At the r²SCAN level, W₂Re intermetallic (Cmmm) (remark: without LO-TO splitting) shows a highest Γ-point phonon frequency of 208 cm^-1. According to GGA-PBEsol, MoPt2-type Ni₂V (biaxial ε∥ = -0.8%, (010) plane) has a lowest ω_opt(Γ) (< 0 if imaginary) of 188.0 cm^-1. According to DFT-LDA, B₄Ca₂Co₄NO (Cmmm) has an electronic density of states near the Fermi level (within about 0.4 eV) of 0.543 states/eV per atom. At the G0W0+BSE level, ZnMoO4 (I41/a) shows an EB of the lowest-lying direct exciton of 0.581 eV and a refractive index at λ = 589 nm from the Bethe–Salpeter equation of 2.280. At the GGA-PBEsol level, YSc2In2N5 (R-3m) (-2.25% biaxial strain in the (0001) plane) shows a ΔE vs. the undeformed cell of 17.60 meV/atom and an average in-plane stress (σxx + σyy)/2 (tensile > 0) of -10.29 GPa. At the r²SCAN level, the calcium silver sulfide CaAg₂S₂ (P-3m1) shows an elastic constant C13 of 45.82 GPa, an elastic constant C33 of 98.62 GPa, an elastic constant C44 of 32.51 GPa, a Poisson's ratio (Voigt–Reuss–Hill average) of 0.306, a polycrystalline longitudinal sound velocity of 4.522 km s⁻¹ and a transverse elastic wave velocity in the polycrystal of 2.389 km s⁻¹. At the r2SCAN-L level, RuIr intermetallic (P3m1) (remark: doubtful: it includes the strain energy of another functional's geometry) shows a ΔHf of 0.0 eV per atom. At the r²SCAN level, ordered Si₂.₂₅Ge₀.₇₅N₄ (P1) shows a theoretical density of 3.777 g/cm^3, a ⟨dNN⟩ of 1.738 Å, a cell length a of 5.692 Å, a lattice constant b of 7.856 Å, a c lattice constant of 7.877 Å and an average distance from Si to its 4 nearest neighbors of 1.737 Å. According to r²SCAN, the copper indium gallium telluride Cu₂InGaTe₄ (I-4) has a cell length a of 6.130 Å, a c lattice constant of 12.27 Å, a theoretical density of 5.922 g/cm^3, a ⟨dNN⟩ of 2.615 Å, a d_min(Cu–first shell) of 2.572 Å and a maximum distance from Cu to its first-shell neighbors of 2.590 Å. At the GGA-PBEsol level, CuGaInNaTe₄ (I-4) shows an elastic Debye temperature θD of 152.2 K. At the DD-RSH-CAM level, the copper scandium aluminum oxide Cu₂ScAlO₄ (R-3m) ((1,1) superlattice) shows a theoretical band gap of 4.2 eV. At the AFQMC level, FH₂MgRb (P4/mmm) shows an atomization energy per atom of 3.004 eV per atom. At the optB88-vdW level, MgN₂Sc₄Ti₂Zn (I4/mmm) (remark: doubtful: it includes the strain energy of another functional's geometry) shows an energy relative to the composition-weighted average of Sc₂TiZnN and Sc₂TiMgN in their P4/mmm forms of 9.416 meV/atom. According to AM05, the cesium rubidium tungsten fluoride Cs₂RbWF₆ (Fm-3m) has an electronic density of states near the Fermi level (within about 0.2 eV) of 1.625 states/eV per atom. According to HISS+SOC, Sb₂S₃ (antimony trisulfide) (P2₁/c) ((010)-plane biaxial strain: +1.6%, cell clamped out of plane) has a theoretical direct band gap of 2.672 eV. When unstrained Sb2S3 (Pnma) is measured, the smallest direct gap is 1.72 eV (single crystal, direct, optical absorption). At the PET-OMat-S (machine-learned potential) level, Li2MgZnBi2 (P-4m2) shows a VRH shear modulus G of 20.18 GPa, a Young's modulus (Voigt–Reuss–Hill average) of 49.87 GPa, an elastic constant C11 of 59.91 GPa, an elastic constant C12 of 14.03 GPa, an elastic constant C13 of 20.35 GPa and an elastic constant C33 of 53.99 GPa. At the SOGGA level, Ta₂V₃Mn intermetallic (R-3m) shows a volume of 14 Å3/atom. According to AM05, Pd2AgZn (P4/mmm) has a volume of 15 Å3/atom. According to WC, Co₄Hf₃V intermetallic (Im-3m) (remark: doubtful: it includes the strain energy of another functional's geometry) has an energy relative to the composition-weighted average of CoV and CoHf in their Pm-3m forms of 42.52 meV/atom. At the mBEEF level, Pt₂S₃Se₂TaTe (Cm) (remark: doubtful: it includes the strain energy of another functional's geometry) shows a ΔHf of -0.5 eV per atom. According to PBEsol+DMFT, VPdAl2 (P4/mmm) has a largest paramagnetic-state d-shell local moment at long times of 1.225 Bohr magnetons, a largest instantaneous d-shell magnetic moment of 2.256 Bohr magnetons and a quasiparticle mass enhancement of 2.161. At the r2SCAN+rVV10 level, NiAu5 (Cmmm) shows an electronic density of states near the Fermi level (within about 0.2 eV) of 0.418 states/eV per atom. According to DFT-LDA, BaGeF6 (Fm-3m) (on the lattice of BaSnF6) has a theoretical direct band gap of 5.758 eV. According to GGA-PBEsol, the sodium actinium bismuth selenide Na₂AcBiSe₄ (P2/m) has a volume of 28 Å3/atom. At the GGA-PBEsol level, the magnesium bismuth oxide MgBi₂O₄ (C2/m) shows a volume of 15 Å3/atom. At the MACE-MPA-0 (machine-learned potential) level, VPd₂ intermetallic (Cmcm) shows a ΔHf of -0.2 eV per atom. At the r²SCAN level, LaAuGaAl₂ intermetallic (Imm2) shows a volume of 21 Å3/atom. At the PET-OMat-S+D3(BJ) (machine-learned potential) level, ordered Rb₂Se₀.₅Te₀.₅ (R-3m) shows a ΔHf of -1.0 eV per atom. According to r2SCAN+D3(BJ), BrCu₂I₅Te (P1) has a mean nearest-neighbour (NN) separation for iodine of 2.500 Å. According to GGA-PBEsol, Zr₃Pt intermetallic (Pm-3n) (remark: without LO-TO splitting) has a highest Γ-point phonon frequency of 245 cm^-1. According to r²SCAN, AlGaN2 (Cmmm) has a ΔHf of -1.1 eV per atom. According to r²SCAN, FePdPt2 (P4/mmm) has a ΔHf of -0.3 eV per atom.